First-principles data

[rev-vdW-DF2] YRh2Bi2 (Pmmn), (010) surface, film thickness 7.1 Å: E_vac − EF = 4.04 eV
[HSE] hexagonal FeGe (P6/mmm), (10-11) surface, 10.6 Å film (remark: doubtful): E_vac − EF = 4.71 eV
[HSE] Ti2Ge (P4/nmm), (101) surface, film thickness 9.7 Å: E_vac − EF = 2.99 eV
[WC] CaCu2As2 (P4/nmm), (100) surface, 6.2 Å film: E_vac − EF = 4.21 eV